Computed values

[r2SCAN] rhombohedral Au6CuIn3 [R-3, no. 148], Ga-on-Au substitution (GaAu) (next to 5 Au, 1 Cu and 5 In), 1/24 substitution: a-axis length = 11.96 Å, unit cell dimension c = 9.222 Å, average distance from the impurity site to the 11 nearest atoms = 2.920 Å, ΔV_atom/V_atom = -0.132 %
[r2SCAN] monoclinic Fe2Pd5 (001) surface [C2/c, no. 15], 7.0 Å thick film: magnetic moment = 1.20 μB per atom